Simulation summary

According to hybrid DFT (HSE06), C on the B site (CB) in tetragonal Mn2YB2 in I4/mmm, #139 (1 out of 10) (remark: doubtful: the cell isn't fully relaxed) has a substitution energy E_sub of -1.30 eV.

According to r²SCAN+SOC, Ga on the Si site (GaSi) (site 2 of 2) in triclinic Pt10GeSi4 in P-1, #2 (1 out of 8) (remark: doubtful: it includes the strain energy of another functional's geometry) has a substitution energy E_sub of 0.31 eV.

According to DFT (r2SCAN), Cd on the Mg site (CdMg) (site 2 of 2) in rhombohedral Zn5Mg2S7 in R3m, #160 (1 out of 6) has a substitution energy E_sub of 1.75 eV.

According to SCAN, Al on the Sb site (AlSb) (site 1 of 2) in tetragonal BiCa8Sb5 in I-4, #82 (1 out of 10) (remark: doubtful: it includes the strain energy of another functional's geometry) has a substitution energy E_sub of 1.94 eV.

According to DFT (PBEsol), Cd substituting for In in YSc2InN4 in Cmmm (1 in 6) has a substitution energy E_sub of 1.73 eV.

At the hybrid DFT (HSE06) level, Mn on the Cu site (MnCu) (site 1 of 4) in hexagonal Sn3Cu10 in P63/m, #176 (1 out of 20) shows a substitution energy E_sub of 0.09 eV.

According to hybrid DFT (HSE06), Ta on the Mo site (TaMo) in monoclinic strontium molybdate in P21/c, #14 (1 out of 4) has a substitution energy E_sub of 0.17 eV.

At the r²SCAN+rVV10 level, Pb on the In site (PbIn) (site 3 of 3) in orthorhombic In3Sc4N7 in Imm2, #44 (1 out of 6) shows a substitution energy E_sub of 2.72 eV.

According to rMS-RPBEl, Bi substituting for Sb in Ca6PdSb2 in P-62m (1 in 6) (remark: doubtful: it includes the strain energy of another functional's geometry) has a substitution energy E_sub of 0.32 eV.

At the PET-OMat-S (machine-learned potential) level, Ni on the Ga site (NiGa) in MAX-phase GaTa2C (1 out of 8) shows a substitution energy E_sub of 0.76 eV.

At the DFT (PBEsol) level, Cl substituting for Te in Cu2HgSnTe4 in I-42m (1 in 16) shows a substitution energy E_sub of -0.26 eV.

At the DFT (PBEsol) level, Hg on the Zn site (HgZn) in tetragonal Ga2ZnMn in P4/mmm, #123 (1 out of 8) shows a substitution energy E_sub of 0.85 eV.